Computed values

crystal, case, method, remark, quadrupole coupling C_Q of ¹⁷O [MHz], field-gradient asymmetry η
amorphous InGaZnO4 (a-InGaZnO4), "O atom (of a hydroxyl; neighbours Ga at 2.02 Å (which has 5 O), In at 2.28 Å (6 O), In at 2.33 Å (5 O); H at 0.983 Å; 0.98 Å from the defect) at interstitial H (charge +1; as a hydroxyl; nearest metals In at 2.5 Å, In at 2.7 Å, In at 2.7 Å, Ga at 2.7 Å and Ga at 2.8 Å)", LAK on r²SCAN geometries, such values missed their lab check; a learned potential made the glass, -5.24, 0.44